DFT results

At the r2SCAN+rVV10 level, the etch step *Ga + *OH + HI(g) → *Ga-I + H2O(g) (HI turning OH into H2O) on hydroxylated β-Ga$_{2}$O$_{3}$(010) with surface densities of 5.8 nm⁻² terminal OH and 5.8 nm⁻² bridging OH (cell area 1.37 nm²) shows a length of the new Ga-I bond in the product of 2.74 Å.